Simulation summary

4H-SiC (P63mc), Cu on Si's site, 4H polytype, charge -2, spin 1/2, on the hexagonal site of Si, about Cs symmetry
functional: HSE06
total carbon spin population: 0.48 electrons
total copper spin population: 0.47 electrons
total silicon spin population: 0.05 electrons